Computed values

compound; space group; method; result
SrZnBi2; I4/mmm; G0W0 from r2SCAN; "lifetime of electrons at 2 eV by G0W0 20.1 fs; inelastic mean free path of electrons at 2 eV by G0W0 8.6 nm; inelastic mean free path of electrons at 5 eV by G0W0 1.7 nm; lifetime of holes at 2 eV by G0W0 7.2 fs; inelastic mean free path of holes at 2 eV by G0W0 4.4 nm"
Zn2Si2BiAs3; C2; strained cells' stresses (r2SCAN); longitudinal modulus, as AMSET was given it 121 GPa